MACE-MPA-0 (machine-learned potential) predicts that NiAg2Al3 [P3m1] has a volume of 15.6 Å³/atom.
PBEsol gives SrRhAg2F8 [I-4m2] a volume of 13.5 Å³/atom.